Simulation summary

At the r2SCAN meta-GGA level, Hf10ZrTiSn4Ge2 (Imm2) shows a density of 11.25 g/cm³, a mean distance to the nearest neighbour of 2.804 Å, a lattice constant a of 7.595 Å, a lattice constant b of 13.08 Å, a lattice constant c of 7.561 Å and a mean distance from Zr to its 12 nearest neighbours of 3.095 Å. At the r2SCAN meta-GGA level, Ti3Rh6SnGe2 (Immm) shows a density of 9.741 g/cm³, a mean distance to the nearest neighbour of 2.634 Å, a lattice constant a of 4.010 Å, a lattice constant b of 7.217 Å, a lattice constant c of 12.07 Å and a mean distance from Sn to its 12 nearest neighbours of 2.801 Å. At the r2SCAN meta-GGA level, Ta6SnPb (F4132) shows a density of 15.56 g/cm³, a mean distance to the nearest neighbour of 2.740 Å, a lattice constant a of 10.64 Å and a mean distance from Ta to its 14 nearest neighbours of 3.092 Å. According to r²SCAN+rVV10, Pb4SnGeBr12 (C2/m) has a density of 5.395 g/cm³, a mean distance to the nearest neighbour of 2.974 Å, a lattice constant a of 37.93 Å, a lattice constant b of 4.303 Å, a lattice constant c of 7.479 Å and a β of the conventional cell of 93.79 °.